Calculated properties

1. HfMgO<sub>3</sub> in R3c, No. 161: r²SCAN hole Fröhlich polaron binding energy 403 meV, Fröhlich binding energy for electrons 186 meV
2. In<sub>2</sub>Li<sub>2</sub>SiS<sub>6</sub> in Cc, No. 9: r²SCAN hole Fröhlich polaron binding energy 79 meV, Fröhlich binding energy for electrons 47 meV
3. Ga<sub>8</sub>SbAs<sub>7</sub> in F-43m, No. 216: r²SCAN hole Fröhlich polaron binding energy 4 meV, Fröhlich binding energy for electrons 2 meV
4. RhSbSe in P213: r²SCAN hole Fröhlich polaron binding energy 4 meV, Fröhlich binding energy for electrons 10 meV
5. scheelite ZrGeO<sub>4</sub>: r²SCAN hole Fröhlich polaron binding energy 318 meV, Fröhlich binding energy for electrons 186 meV
6. CdTe in P6422: r²SCAN hole Fröhlich polaron binding energy 11 meV, Fröhlich binding energy for electrons 5 meV
7. orthorhombic Ba2SiO4 in Pnma: r²SCAN hole Fröhlich polaron binding energy 420 meV, Fröhlich binding energy for electrons 162 meV
8. GeSi<sub>3</sub>O<sub>8</sub> in P3<sub>2</sub>21, No. 154: r²SCAN hole Fröhlich polaron binding energy 820 meV, Fröhlich binding energy for electrons 166 meV